DFT results

Crystal, Theory, Distance from the central Y to the ligand Cl atom [angstrom], Distance from the central Y to the ligand O atom [angstrom], IAO atomic charge at the Y centre [e], "q_Bader(Y), central atom [e]"
gaseous YCl2(OtBu), PBE0-D3(BJ), 2.467, 1.965, 1.34, 2.18
gaseous YCl2(OH), PBE0-D3(BJ), 2.461, 1.974, 1.38, 2.21